Computed values

Sc substituting for Al paired with O substituting for N at the 180° domain wall on (21-30) in wurtzite AlN, array of kinks spaced 2.5 cells apart on an IDB*, wall moves as the kinks move, defect of charge +1 with its members at (0.333, 0.667, 0) and (0.667, 0.333, 0) of the non-polar parent cell, wall area 82 Å²/defect | HSE06 on r2SCAN+rVV10 geometries (remark: not checked against measurements; uncorrected for its images' field, which can attract the wall) | barrier for the wall to step through the defect (easier direction) 0.370 eV | barrier for the wall to step through the defect (harder direction) 0.372 eV | highest overall climb for the wall to pass the defect (easier direction) 1.293 eV | highest overall climb for the wall to pass the defect (harder direction) 1.295 eV
Mo-for-Nb substitution at a (11-20)-plane 180° domain wall in the R3c phase of LiNbO3, Y wall, defect charge +1, fractional position (0.5, 0.5, 0.5) in the non-polar parent's rhombohedral cell, areal density one defect per 82 Å² | r2SCAN+rVV10 (remark: not checked against measurements; uncorrected for its images' field, which can attract the wall) | barrier for the wall to step through the defect (easier direction) 0.204 eV | barrier for the wall to step through the defect (harder direction) 0.204 eV | highest overall climb for the wall to pass the defect (easier direction) 0.319 eV | highest overall climb for the wall to pass the defect (harder direction) 0.320 eV
H⁺ bound to O at the 180° (100) domain wall in orthorhombic Pca2_1 ZrO2, unflipped tetragonal distortion, zero polar-layer shift across the wall, q = +1, defect at x = 0.25, y = 0.75, z = 0.25 of the nonpolar parent cell, 3-fold O site, areal density 1/(51 Å²) on the wall, wall migration with oxygen remaining in the same tetrahedral hole | PBEsol on r2SCAN+rVV10 geometries (remark: not checked against measurements; the fixed cell favours places midway through a step; depends on the cell's width; a lower path may be missing; uncorrected for its images' field, which can attract the wall) | barrier for the wall to step through the defect (easier direction) 0.493 eV | barrier for the wall to step through the defect (harder direction) 0.562 eV | highest overall climb for the wall to pass the defect (easier direction) 0.605 eV | highest overall climb for the wall to pass the defect (harder direction) 0.610 eV
Fe in place of Ti paired with a vacancy of O at the 180° domain wall on (100) in tetragonal PbTiO3, with a and b clamped to SrTiO3, charge +1, defect at (0.5, 0.5, 0.5) and (0, 0.5, 0.5) of the non-polar parent's cell, one defect per 65 Å² of wall, wall moving held flat | LDA on r2SCAN+rVV10 geometries (remark: not checked against measurements; uncorrected for its images' field, which can attract the wall; may not be converged with the cell's length) | barrier for the wall to step through the defect (easier direction) 0.112 eV | barrier for the wall to step through the defect (harder direction) 0.390 eV | highest overall climb for the wall to pass the defect (easier direction) 0.709 eV | highest overall climb for the wall to pass the defect (harder direction) 0.710 eV